Simulation summary

[HISS] InAl5As6 [C2], As_i^{0} center, 48-atom host supercell (remark: doubtful): calculated widest DOS gap near the Fermi level E_F = 0.863 eV
[HSEsol] SiGe5N8 [Pm], neutral Ge vacancy (site 3 of 5), 28-atom cell (remark: doubtful): calculated widest DOS gap near the Fermi level E_F = 1.337 eV
[HSE06] Sr4BiTe2Br [I4/mmm]: calculated widest DOS gap near the Fermi level E_F = 1.646 eV, calculated occupied-unoccupied gap = 1.646 eV
[DD-r2SCANH] Ca2LaNbO6 [R3], Ta_Nb center, site fraction 1/4: calculated widest DOS gap near the Fermi level E_F = 6.394 eV, calculated occupied-unoccupied gap = 6.394 eV
[HSE06] MgZn3S2Se2 [P3m1], Ga substituting for Zn (site 4 of 6), 1 in 18: calculated widest DOS gap near the Fermi level E_F = 2.045 eV, calculated occupied-unoccupied gap = 0.000 eV
[HSE06] chalcopyrite ZnGeSb2 [I-42d]: calculated widest DOS gap near the Fermi level E_F = 0.498 eV, calculated occupied-unoccupied gap = 0.498 eV
[HSE06+D3(BJ)] ScTeI [P3m1], neutral Te-on-I antisite, 27-atom cell: calculated widest DOS gap near the Fermi level E_F = 1.743 eV, calculated occupied-unoccupied gap = 0.000 eV
[HSE06] YSc2In3N6 [Pmmm], Si_N center (next to 4 In and 2 Sc), site fraction 1/24: calculated widest DOS gap near the Fermi level E_F = 0.343 eV, calculated occupied-unoccupied gap = 0.343 eV, total spin moment per cell = 1 Bohr magnetons, largest single-site spin moment (m_max) = 0.347 Bohr magnetons
[PBE0] Pb5Cd2Se2Te5 [Cm]: calculated widest DOS gap near the Fermi level E_F = 1.305 eV, calculated occupied-unoccupied gap = 1.305 eV
[DD-RSH-CAM] Rb2Li2ZrTe4 [C2]: calculated widest DOS gap near the Fermi level E_F = 3.164 eV, calculated occupied-unoccupied gap = 3.164 eV
[r2SCAN+D3(BJ)] PNF2 [Cmc2_1], Sb_P center, site fraction 1/8: calculated widest DOS gap near the Fermi level E_F = 3.837 eV, calculated occupied-unoccupied gap = 3.837 eV
[DSH] Mg3Cd2HgTe6 [P3m1], Li substituting for Hg, 1 in 4: calculated widest DOS gap near the Fermi level E_F = 1.723 eV, calculated occupied-unoccupied gap = 0.000 eV
[r2SCAN+D3(BJ)] ordered In0.5Ga0.5S0.125Se0.875 [P1], v_Se^{0} center (site 7 of 7), 32-atom host supercell: calculated widest DOS gap near the Fermi level E_F = 0.641 eV, calculated occupied-unoccupied gap = 0.641 eV
[HSE06] MgCd3Te4 [I-42m]: calculated widest DOS gap near the Fermi level E_F = 1.941 eV, calculated occupied-unoccupied gap = 1.941 eV
[B3PW91] ordered Cd0.25Hg0.75S [Pmn2_1]: calculated widest DOS gap near the Fermi level E_F = 1.265 eV, calculated occupied-unoccupied gap = 1.265 eV
[HSE06] Cd6SSeTe4 [P3m1], P_Te center (site 3 of 4), site fraction 1/12 (remark: doubtful): calculated widest DOS gap near the Fermi level E_F = 0.918 eV